DFT results

At the r2SCAN level, V_O with added Cl near the a-HfO2/a-SiO2 interface (within non-crystalline HfO2, 5.5 Å from interface no. 1) (remark: one site in one model; one charge is only metastable; the glass itself may hold the carrier; the same calculation in HSE06 missed its lab check) shows a defect level (+2/+1) above EV of a-HfO2 of -0.06 eV.